{"compound": "monoclinic ordered In0.25Al0.75BAs2", "space_group": "Cm", "system": "neutral As-site vacancy (V_As) (site 1 of 8), 48-atom supercell, referenced to the pure elements", "method": "r²SCAN", "formation energy [eV]": 1.63}